Computed values

According to rSCAN, Ca3SrO4 in Pm-3m has a computed band gap of 3.9 eV.